DFT results

Formula & Case & Theory & Remark & E − E(AbBcBbA BcCaCcB) [meV per unit cell] & Interlayer distance between facing atomic planes [Å] & Potential step ΔV (upper minus lower vacuum) [mV] \\
\hline
bilayer of WSiGeN4 (N-Ge-N-W-N-Si-N from the bottom) on MoSi2N4 in AbBcBbA AbBcBbA stacking & stacking listed bottom to top, anions in uppercase, layers strained to a common in-plane lattice constant & optB86b-vdW & not checked against measurements & 62.04 & 3.419 & 534.4 \\
bilayer of WSiGeN4 (N-Ge-N-W-N-Si-N from the bottom) on WSi2N4 in AbBcBbA AbBcBbA stacking & stacking listed bottom to top, anions in uppercase, layers strained to a common in-plane lattice constant & optB86b-vdW & not checked against measurements & 62.56 & 3.423 & 528.2 \\